Simulation summary

1. KClF6 (space group R-3m), -0.8% biaxial strain in the (11-20) plane: SCAN calculated band-gap energy 3.53 eV